r²SCAN+U run on LuNiO2 (space group P63/mcm) finished: density = 7.69 g/cm³, energy above competing phases = 319 meV/atom
r²SCAN+rVV10 run on SiS2 (space group P21/c) finished: density = 2.23 g/cm³, cohesive energy = 4.41 eV/atom [measured: SiS2 (Ibam): density 2020 kg/m³, or 2.02 g/cm³ (298 K), cohesive energy 4.21 eV per atom (heats of formation)]
DFT-r2SCAN run on Ru4O9 (space group C2/c) finished: density = 6.65 g/cm³, energy above competing phases = 2 meV/atom, cohesive energy = 5.01 eV/atom, states at Fermi level = 0.22 per eV per atom
DFT-r2SCAN run on TiMo2In (space group I4/mmm) finished: density = 8.15 g/cm³, energy above competing phases = 60 meV/atom, cohesive energy = 4.71 eV/atom, states at Fermi level = 0.53 per eV per atom
r²SCAN+rVV10 run on CuAl2SbO6 (space group P63/mcm) finished: density = 4.73 g/cm³, energy above competing phases = 329 meV/atom, cohesive energy = 5.18 eV/atom
DFT-r2SCAN run on BaLa3O3 (space group P3m1) finished: density = 5.41 g/cm³, energy above competing phases = 135 meV/atom, cohesive energy = 5.69 eV/atom, states at Fermi level = 0.26 per eV per atom
DFT-r2SCAN run on LaZr3N5 (space group C2/m) finished: density = 6.55 g/cm³, energy above competing phases = 6 meV/atom, cohesive energy = 6.80 eV/atom
r²SCAN+rVV10 run on Ag2BiGeO5 (space group P-3) finished: density = 7.67 g/cm³, energy above competing phases = 147 meV/atom, cohesive energy = 3.97 eV/atom, states at Fermi level = 0.10 per eV per atom